Simulation summary

When a Ga-for-Ta substitution in cubic potassium tantalum oxide (1 of 8 replaced) is calculated with r2SCAN, the total magnetization of the cell is 2 μ_B and the maximum atom-resolved spin moment is 0.199 μ_B.
We ran r2SCAN on Pd9 Sn2 V1 (P4/mmm) and found that its lattice parameter a is 3.961 Å and its c is 11.87 Å.